DFT results

We ran harmonic transition-state theory on optB88-vdW//rev-vdW-DF2 on CO2(a) → CO(a) + O(a) on the Rh(211) surface with a preadsorbed oxygen density of 15.0 atoms/nm² (1.07 nm² cell) (remark: the same calculation in rev-vdW-DF2 missed its lab check on clean surfaces' barriers; the surface itself rearranges; the barrier may be too high, as the path starts above the reactants' lowest state; the layer rearranges into a higher form than its reference, and a lower one may exist; the search may have missed a lower arrangement of the layer) and found that its log10 k_fwd (s⁻¹) at 200 °C is -17.3, its log10 k_fwd (s⁻¹) at 300 °C is -12.5 and its log10 k_fwd (s⁻¹) at 400 °C is -9.1.
When hydrogen interstitial near the interface between orthorhombic Hf0.5Zr0.5O2(100) and amorphous SiO2 (2.8 Å into the amorphous SiO2 from interface 2, bonded to 1 O at charge +1, bonded to 1 Si + 1 Zr at charge -1, Fermi level at the VBM of orthorhombic Hf0.5Zr0.5O2, against H2 molecules) is calculated with HISS (remark: one site in one model; not checked against measurements), the defect formation energy in charge state 0 is 2.26 eV.
When the reaction Si-H* + BuSH → Si-SBu* + H2 (BuSH = butanethiol) on β-Si3N4(0001) with 6.0 Si-H and 6.0 NH per nm² (1.50 nm² cell, gas at 10 Pa) is calculated with transition-state theory on optB88-vdW//r2SCAN+rVV10 (remark: r2SCAN+rVV10 missed its lab check on sticking probabilities), the log10(r_net / s⁻¹) per site at 150 °C, competing reactions neglected is -17.9, the log10(r_net / s⁻¹) per site at 250 °C, competing reactions neglected is -14.7, the log10(r_net / s⁻¹) per site at 350 °C, competing reactions neglected is -12.4 and the log10(r_net / s⁻¹) per site at 450 °C, competing reactions neglected is -10.8.
We ran optB88-vdW//rev-vdW-DF2 on SiI4* ⟶ SiI3* + I* at the Ni-terminated (100) facet of δ-phase Ni2Si (lattice constants b < a < c) (remark: not checked against measurements) and found that its reaction energy at infinite separation of the adsorbed species is -1.99 eV.
We ran r2SCAN+rVV10 with PBEsol's Born charges and ε∞ on perovskite SrTiO3 with 1 Zn for Ti and 2 La for Sr in 8 formula units (lowest arrangement found, stress-free, space group P1, pseudocubic axes a ≤ b ≤ c, single domain at 0 K and fixed strain) (remark: this method missed its lab check; the cell is polar, so this may be a frozen ferroelectric's response; omits the quantum motion that keeps real SrTiO3 non-polar) and found that its Tr(ε_static)/3 is 148, its static κ along the a axis is 119, its static dielectric tensor component ε_bb is 202 and its static dielectric constant along c is 124.
When Co lattice-matched in-plane to an Ti(0001) substrate is calculated with GGA-PBEsol (remark: the same calculation in r2SCAN+rVV10 missed its lab check on wetting; the slab's magnetism may be an artefact), the formation energy per atom of monolayer 1 relative to the unstrained bulk metal (negative = wetting) is 0.12 eV, the energy per atom to add ML 2, referenced to strain-free bulk metal is 0.80 eV, the energy per atom to add ML 3, referenced to strain-free bulk metal is 0.47 eV, the surface energy change Δγ at 1 ML, with the film metal referenced to its bulk is 0.27 J m-2, the cohesive energy per atom of the first monolayer on the substrate, including film–substrate bonding, vs. free atoms (positive = bound) is 5.70 eV and the energy per atom for the first ML to go subsurface, under the outermost substrate layer is -0.29 eV.
When the reaction Ge-H* + SiH4 → Ge-SiH3* + H2 on Ge(100)-(2×1), with one H on each dimer atom (1.28 nm² cell) is calculated with ωB97M-V//r2SCAN+rVV10 (remark: not checked against measurements; other bonds change too), the adsorbed-product state energy with respect to the isolated reactants is -0.28 eV, the net reaction energy with reactants and products at infinite separation is -0.23 eV and the E_des of the gaseous product is 0.04 eV.
We ran r2SCAN + Boltzmann transport with electron-phonon scattering on PdBi (P63/mmc) (remark: this method missed its lab check) and found that its phonon-limited electrical resistivity along a at 295 K is 10.4 μΩ-cm, its ρ_ph along the c axis at 295 K is 13.3 μΩ-cm, its phonon-limited resistivity 3/Tr(σ) at 295 K is 11.2 μΩ-cm and its EMFP at 295 K (ρλ product / phonon-limited resistivity) is 9.33 nm.
We ran r2SCAN ΔSCF on r2SCAN+rVV10 geometries on a Cl atom (in ClMoO2; bonded to Mo) of the adsorbed product of the step N-H* + MoO2Cl2 → N-MoO2Cl* + HCl on AlN(10-10) with one NH2 on each surface Al atom and one H on each surface N atom (coverage 1.08 per nm²) (remark: its lab check passed, but had no case like this; the product may have lower forms) and found that its BE(Cl 2p3/2) relative to E_vac of the surface prior to adsorption (single-line experimental calibration) is 202.59 eV.
When an extra cobalt atom in fluorosilicate glass (SiOF) with F content of 7% (charge 0, mean over cells) is calculated with r²SCAN (remark: the glass is a bond-switching model), the Bader charge on the cobalt (Co) atom at the migration transition state is 0.31 e, the M_tot at the migration TS is 2.3 μB, the distance from Co to its nearest atom at the transition state of migration is 2.15 angstrom and the distortion energy of the amorphous matrix at the saddle point for migration is 0.95 eV.
We ran harmonic transition-state theory on r2SCAN+rVV10//rev-vdW-DF2 on the reaction MoO2F* → MoO2* + F* on Mo(110) precovered with 7.1 C per nm² (1.12 nm² cell) (remark: the same calculation in rev-vdW-DF2 missed its lab check on clean surfaces' barriers; the surface itself rearranges; the layer has a lower arrangement that the search missed; the barrier may be too high, as the path starts above the reactants' lowest state; the search may have missed a lower arrangement of the layer; may include a further rebuilding of the surface; DFT didn't follow the whole path) and found that its log10 k_fwd (s⁻¹) at 200 °C is 6.3, its log10 k_fwd (s⁻¹) at 300 °C is 7.3 and its log10 k_fwd (s⁻¹) at 400 °C is 8.0.
When an ordered monolayer of the phosphonic acid C10H6F17O3P (R-PO(OH)2 → RPO3* + H2, R = 1H,1H,2H,2H-perfluorodecyl) on unmodified copper (111) (3.04 molecules per nm², 1 per cell) is calculated with BEEF-vdW on rev-vdW-DF2 geometries (remark: not checked against measurements), the per-molecule reaction energy ΔE_r (from the uncoated surface and gaseous reactant, ΔE_r < 0 favorable) is -1.07 eV and the Φ_bare is 4.98 eV.
We ran r2SCAN+rVV10 on aniline adsorbed on wurtzite CoO(0001) with 5.7 bridging OH per nm² (a model of cobalt's native oxide) (1.40 nm² cell) (remark: includes a rearrangement of the surface) and found that its d(N_ads–Co_surf), shortest is 2.07 angstrom, its d(H_ads–O_surf), shortest is 1.69 angstrom, its Δd_max(N–H)/d_0 upon adsorption is 4 % and its net Bader charge of the adsorbed molecule is 0.07 e.
We ran B2GP-PLYP-D3(BJ)//ωB97X-D3(BJ) on the electron-induced dipolar dissociation of gaseous SiOF(OH) into F⁻ and SiO(OH)⁺ (remark: not checked against measurements) and found that its thermochemical reaction threshold ΔE(0 K) is 11.99 eV.
When the Be_Ga defect in ZB GaAs (charge -1, no free-carrier scattering, 1e20 defects/cm³, 300 K, relaxation-time approximation) is calculated with HSE06 (partly with r2SCAN force constants) + T-matrix and Boltzmann transport (remark: the same calculation in r2SCAN missed its lab check on dopants that give free carriers; the defect's scattering is probably a little low), the phonon frequency at 50% cumulative lattice thermal conductivity is 1.6 THz and the Λ_ph at 50% cumulative κ_ph is 290 nm.
When the reaction [C5H14NSi]* + HfCl4 → Cl* + [C5H14NSi]HfCl3* at a full inhibitor layer of (dimethylamino)trimethylsilane (bound by SiMe3(NMe2) → SiC5H14N* + ½ H2; 1.8 per nm²) on bare Pt(111) slab (1.67 nm² cell) is calculated with r2SCAN+rVV10, the r‡(Hf–N) for the reacting atoms is 2.37 angstrom, the r‡(Hf–Cl) for the reacting atoms is 3.60 angstrom and the r‡(Cl–Pt) for the reacting atoms is 2.34 angstrom.